With DFT (PBE), we obtain for CsCl-type ruthenium monoaluminide (-1.5% biaxial strain in the (111) plane) an in-plane ρ_0 × λ (⊥ c) of 5.454 10⁻¹⁶ Ω m², a c-axis resistivity–mean free path product of 5.651 10⁻¹⁶ Ω m², an elastic strain energy of 8.261 meV atom⁻¹ and an average in-plane stress (tensile positive) of -6.564 GPa. With DFT-LDA, we obtain for Ti (Fm-3m) (+0.8% biaxial strain in the (111) plane) an in-plane ρ_0 × λ (⊥ c) of 5.155 10⁻¹⁶ Ω m² and a c-axis resistivity–mean free path product of 5.427 10⁻¹⁶ Ω m². With DFT (PBEsol), we obtain for AgIn (P-6m2) an in-plane ρ_0 × λ (⊥ c) of 11.22 10⁻¹⁶ Ω m² and a c-axis resistivity–mean free path product of 11.58 10⁻¹⁶ Ω m². Calculations on WMoN (R3m, rhombohedral) with r2SCAN meta-GGA yield an in-plane ρ_0 × λ (⊥ c) of 9.989 10⁻¹⁶ Ω m² and a c-axis resistivity–mean free path product of 14.30 10⁻¹⁶ Ω m². Calculations on TaGe (P63/mmc, hexagonal) with r2SCAN meta-GGA yield an in-plane ρ_0 × λ (⊥ c) of 14.43 10⁻¹⁶ Ω m² and a c-axis resistivity–mean free path product of 8.116 10⁻¹⁶ Ω m². Calculations on beta1-Cu3Al (Fm-3m, cubic) (+0.8% biaxial strain in the (001) plane) with DFT (PBEsol) yield an in-plane ρ_0 × λ (⊥ c) of 7.078 10⁻¹⁶ Ω m², a c-axis resistivity–mean free path product of 7.112 10⁻¹⁶ Ω m², an elastic strain energy of 0.114 meV atom⁻¹ and an average in-plane stress (tensile positive) of 0.260 GPa. Calculations on β-elemental tin with PW91 yield an in-plane ρ_0 × λ (⊥ c) of 7.935 10⁻¹⁶ Ω m² and a c-axis resistivity–mean free path product of 9.736 10⁻¹⁶ Ω m². With DFT (PBEsol), we obtain for ordered Mo0.5W0.5C (P-3m1, trigonal) an in-plane ρ_0 × λ (⊥ c) of 12.84 10⁻¹⁶ Ω m² and a c-axis resistivity–mean free path product of 15.44 10⁻¹⁶ Ω m². With DFT (PBEsol), we obtain for HfTaNbN3 (I4mm) an in-plane ρ_0 × λ (⊥ c) of 4.858 10⁻¹⁶ Ω m², a c-axis resistivity–mean free path product of 12.63 10⁻¹⁶ Ω m², a ν_H of 0.315, a speed of sound (longitudinal, polycrystalline) of 6.200 km/s, a shear sound speed (polycrystalline) of 3.222 km/s and an elastic-constant Debye temperature T_D of 485.3 K. Calculations on AlB2-type niobium diboride with DFT (PBE) yield an in-plane ρ_0 × λ (⊥ c) of 6.238 10⁻¹⁶ Ω m² and a c-axis resistivity–mean free path product of 6.042 10⁻¹⁶ Ω m². Calculations on TiMoC (I-4m2, tetragonal) with r2SCAN meta-GGA yield an in-plane ρ_0 × λ (⊥ c) of 17.28 10⁻¹⁶ Ω m², a ν_H of 0.292, a speed of sound (longitudinal, polycrystalline) of 7.091 km/s, a shear sound speed (polycrystalline) of 3.843 km/s and an elastic-constant Debye temperature T_D of 544.3 K. Calculations on AlB2-type TaB2 (P6/mmm) with DFT (PBEsol) yield an in-plane ρ_0 × λ (⊥ c) of 5.795 10⁻¹⁶ Ω m² and a c-axis resistivity–mean free path product of 5.609 10⁻¹⁶ Ω m². With DFT (PBEsol), we obtain for CdSi2 (P-3m1) an in-plane ρ_0 × λ (⊥ c) of 13.73 10⁻¹⁶ Ω m² and a c-axis resistivity–mean free path product of 12.92 10⁻¹⁶ Ω m². With DFT (PBE), we obtain for Ca2N (calcium subnitride) (R-3m, rhombohedral) (at 2 GPa) an in-plane ρ_0 × λ (⊥ c) of 21.34 10⁻¹⁶ Ω m² and a c-axis resistivity–mean free path product of 201.4 10⁻¹⁶ Ω m². Calculations on LaPd2 (P6/mmm, hexagonal) (on the lattice of LaCu2) with DFT (PBEsol) yield an in-plane ρ_0 × λ (⊥ c) of 13.25 10⁻¹⁶ Ω m² and a c-axis resistivity–mean free path product of 14.29 10⁻¹⁶ Ω m². Calculations on ZrTaCN (P4/mmm, tetragonal) with r2SCAN meta-GGA yield an in-plane ρ_0 × λ (⊥ c) of 7.796 10⁻¹⁶ Ω m² and a c-axis resistivity–mean free path product of 6.918 10⁻¹⁶ Ω m². Calculations on hcp Zn (P63/mmc) (at 10 GPa) with DFT (PBEsol) yield an in-plane ρ_0 × λ (⊥ c) of 11.51 10⁻¹⁶ Ω m² and a c-axis resistivity–mean free path product of 7.410 10⁻¹⁶ Ω m². With rev-vdW-DF2, we obtain for bcc elemental lithium (+0.8% biaxial strain in the (001) plane) an in-plane ρ_0 × λ (⊥ c) of 9.436 10⁻¹⁶ Ω m², a c-axis resistivity–mean free path product of 9.384 10⁻¹⁶ Ω m², an elastic strain energy of -0.112 meV atom⁻¹ and an average in-plane stress (tensile positive) of -0.096 GPa. Calculations on Os (osmium) (P63/mmc, hexagonal) (+1.6% biaxial strain in the (0001) plane, other dimensions held) with optB86b-vdW yield an in-plane ρ_0 × λ (⊥ c) of 6.653 10⁻¹⁶ Ω m², a c-axis resistivity–mean free path product of 4.421 10⁻¹⁶ Ω m², an elastic strain energy of 21.60 meV atom⁻¹ and an average in-plane stress (tensile positive) of 14.42 GPa. With DFT (PBE), we obtain for TiN (titanium(III) nitride) (+2.4% uniaxial strain along [001]) an in-plane ρ_0 × λ (⊥ c) of 6.025 10⁻¹⁶ Ω m², a c-axis resistivity–mean free path product of 6.206 10⁻¹⁶ Ω m², an elastic strain energy of 8.787 meV atom⁻¹ and a uniaxial stress σ (positive in tension) of 11.51 GPa. With r2SCAN meta-GGA, we obtain for hcp elemental sodium an in-plane ρ_0 × λ (⊥ c) of 14.28 10⁻¹⁶ Ω m² and a c-axis resistivity–mean free path product of 14.26 10⁻¹⁶ Ω m². With DFT-LDA, we obtain for Pd (palladium) (+2.25% biaxial strain in the (001) plane) an in-plane ρ_0 × λ (⊥ c) of 4.059 10⁻¹⁶ Ω m² and a c-axis resistivity–mean free path product of 4.089 10⁻¹⁶ Ω m². Calculations on Au (gold) (+2% biaxial strain in the (001) plane) with DFT-LDA yield an in-plane ρ_0 × λ (⊥ c) of 8.319 10⁻¹⁶ Ω m² and a c-axis resistivity–mean free path product of 8.496 10⁻¹⁶ Ω m². With r2SCAN meta-GGA, we obtain for RuCu (P-6m2, hexagonal) an in-plane ρ_0 × λ (⊥ c) of 4.219 10⁻¹⁶ Ω m² and a c-axis resistivity–mean free path product of 6.268 10⁻¹⁶ Ω m².